First-principles data

## SrAs (Pbca)
r²SCAN+rVV10 results
quadrupole coupling size (As): 218 MHz
highest NQR line (As): 109 MHz

## CsBa2SnS4Cl (P2_1/c), 119Sn Mössbauer spectrum
r²SCAN+rVV10 results
isomer shift against CaSnO3 or SnO2 (Sn): 1.21 mm/s
quadrupole splitting (Sn): 0.27 mm/s
field gradient Vzz (Sn): -2.99 ×10²¹ V/m²
field gradient's asymmetry (Sn): 0.75